{"formula": "C dangling bond (backed by three Si) with added H near the interface of nitrided SiO2 on the polar faces of 4H-SiC", "case": "1.0 Å into the 4H-SiC from interface 2, the C face, (000-1), of 4H-SiC against nitrided SiO2", "xc": "HSE06 hybrid DFT", "remark": "one site in one model; shallow levels aren't counted; a lower structure may be missing", "stable charge state across the 4H-SiC band gap [e]": 0.00}